Compound & Space group & Case & Theory & Remark & Result \\
\hline
BuOH adsorbed on diamond(100)-(2×1), with one H on each dimer atom & - & undissociated, 0.99 molecules/nm² & ωB97M-V//r²SCAN+rVV10 & not checked against measurements & adsorption energy (negative if bound) -0.48 eV \\
Al2Lu & Fd-3m, #227 & anti-site disordering, degree of long-range order η = 0.76, 1 for perfect order, 0 for a random alloy & DFT-PBEsol & - & shortest distance from Lu to the nearest Lu 2.80 Å; shortest distance from Lu to the nearest Al 2.75 Å; shortest distance from Al to the nearest Al 2.56 Å \\
a free-standing (001) film of 3 cation layers cut from tetragonal (P42/nmc) Hf0.5Zr0.5O2 & - & indexed on a 3.6 × 3.6 × 5.2 Å cell, Hf and Zr in alternate planes, bare & one-shot HSE06 on r²SCAN+rVV10 orbitals and geometries & not checked against measurements & surface energy (mean of both faces) 1.25 J/m²; energy relative to the bulk monoclinic (P21/c) phase 794.3 meV per cation; energy of the crystal that it was cut from relative to the bulk monoclinic (P21/c) phase 125.5 meV per cation \\
h-BN & P63/mmc & Au on B's site & DFT-HSE06 & - & distance from the Au atom to its nearest neighbour, N (charge -2) 2.13 Å; displacement of the Au atom from the lattice site (charge -2) 1.28 Å \\
Pca2_1 ZrO2 (010) slab in vacuum (6 cation layers) & - & polar direction c, surface excess of 1 O per 27 Å² on each side, as peroxo species & LDA on r²SCAN+rVV10 geometries & not checked against measurements & surface energy (mean of both faces, relative to the crystal and free O2 at 0 K) 1.92 J/m²; energy relative to the bulk monoclinic (P21/c) phase and free O2 at 0 K 574.4 meV per cation; energy of the crystal that it was cut from relative to the bulk monoclinic (P21/c) phase 40.1 meV per cation; energy change from the bare film (per O added as a peroxide, taking up O2, negative if favorable) -0.023 eV; magnitude of the difference between its faces' vacuum levels 0.00 eV \\
interstitial molecular O2 in amorphous InGaZnO4 quenched at 270 K/ps & - & site bordering a void, molecular O2 with S = 1 for q = 0, O–In bond length 2.57 Å, other O without metal bonds & DFT-r2SCAN & a learned potential made the glass; not checked against measurements, and a related check on crystals missed; one site in one model & effective correlation energy U 0.36 eV \\
P at the Σ3 (112)[1-10] symmetric tilt grain boundary in fcc Ir & - & one solute atom per 0.72 nm² & RPBE & only its sign in r2SCAN was checked against measurements & Rice-Wang change in the work of separation per solute atom (negative if embrittling) (solute at its most stable site on either fracture surface) -2.34 eV \\
perovskite-phase LaScO3 & - & single-domain Pnma phase at 0 K, lattice fixed at its stress-free parameters, a ≤ b ≤ c in pseudocubic notation & DFT-PBEsol & - & lowest principal static permittivity 29.6; middle principal static permittivity 32.4; highest principal static permittivity 32.5 \\
cobalt monosilicide & P213, #198 & F bound to the Co vacancy & r²SCAN+rVV10 on rescaled r²SCAN geometries & not checked against measurements & log10 of the vacancies per host atom needed to trap half of the F (100 °C) -41.0; log10 of the vacancies per host atom needed to trap half of the F (400 °C) -23.1; log10 of the vacancies per host atom needed to trap half of the F (800 °C) -14.7 \\
clean Si(001)-2×1, strained by +3.0% in its plane & - & reaction AsH3(g) → AsH2* + H* (dissociative adsorption) at the two atoms of one dimer (bare Si and bare Si), 2.51 nm² cell & transition-state theory on r²SCAN+rVV10 & this method missed its lab check on barriers & log10 of the rate of crossing the barrier in s⁻¹ (from the gas at 1 Torr, per free site, 800 °C) 4.5; log10 of the rate of crossing the barrier in s⁻¹ (from the gas at 1 Torr, per free site, 1000 °C) 4.3; log10 of the rate constant of crossing the barrier in s⁻¹ (from the adsorbed state, 400 °C) 9.2; log10 of the rate constant of crossing the barrier in s⁻¹ (from the adsorbed state, 600 °C) 10.0; log10 of the rate constant of crossing the barrier in s⁻¹ (from the adsorbed state, 800 °C) 10.5; log10 of the rate constant of crossing the barrier in s⁻¹ (from the adsorbed state, 1000 °C) 10.9 \\
an α-In2Se3-type monolayer of In2Se3 & - & at +2% biaxial strain, relaxed from a polar start, fourfold metal below and sixfold above & r²SCAN+rVV10 & not checked against measurements & valence band maximum relative to the vacuum above (at 0.35 of the way from Γ to M) -6.808 eV; conduction band minimum relative to the vacuum above (at Γ) -5.694 eV \\
the (311) twin boundary in rutile SnO2 & - & - & DFT-PBEsol & not checked against measurements; the cut leaves faces that lie above the crystal's plain ones & work of separation 2.33 J/m² \\